Computed values

InHf4C2Sb (space group P-6m2, hexagonal), (11-20) surface plane, 6.7 Å slab by HSEsol (remark: doubtful: it includes the strain energy of another functional's geometry) → specific surface energy 2.22 J/m^2
AgSr3 (space group R-3c, rhombohedral) by DFT-r2SCAN → unit-cell parameter a 7.713 Å, cell parameter along the c axis 22.16 Å, crystallographic density Dx 3.235 g/cc, average nearest-neighbor distance 3.168 Å, average distance from Ag to its 6 nearest neighbors 3.168 Å
Sn3InAu6 (space group Cmc2_1, orthorhombic), neutral tin vacancy defect (5-fold site), 40 atoms per supercell by DFT-PBEsol → density of states within about 0.4 eV of the Fermi energy 0.367 states/eV per atom
FeB (space group Cmcm, orthorhombic), lithium-on-iron substitution, 1 in every 12 substituted by SevenNet-l3i5 (machine-learned potential) → ΔE_sub 0.50 eV
Ag3Co5 (space group P3m1, trigonal), zinc-on-cobalt substitution (site 5 of 5), 20% Zn-doped by DFT (LDA) → density of states within about 0.4 eV of the Fermi energy 0.808 states/eV per atom, spin polarization ratio near the Fermi energy -55.81 %, total spin magnetic moment of the cell 6.666 μB, highest spin moment of any atom 1.731 μB
CrB-type NiB, (001) surface plane, 5.9 Å slab by DFT-r2SCAN → density of states within about 0.2 eV of the Fermi energy 0.315 states/eV per atom
SnAs, slab model of the (100) surface, thickness ~8 Å, Ga replacing the outermost Sn atoms by DFT (LDA) (remark: doubtful) → density of states within about 0.2 eV of the Fermi energy 0.393 states/eV per atom
Ba3Pb5 (space group Cmcm), Ga substituting for Pb (11-fold site), 1 in 20 by DFT-HSE06 → density of states within about 0.4 eV of the Fermi energy 0.423 states/eV per atom